Computed values

With r2SCAN on HSE06 geometries, we obtain for the V_La-V_O complex in A-type La2O3 (charge -2, spin 1/2, on the O site with 4 La at a mean 2.39 Å, about Cs symmetry, nucleus: La with 7 O at 2.37 to 2.73 Å, 6.17 Å from the atom with the most spin) (remark: the isotropic part lacks core polarization) an isotropic ¹³⁹La hyperfine coupling a of 18.6 MHz and an axial ¹³⁹La hyperfine coupling b (A∥ = a + 2b) of 1.99 MHz.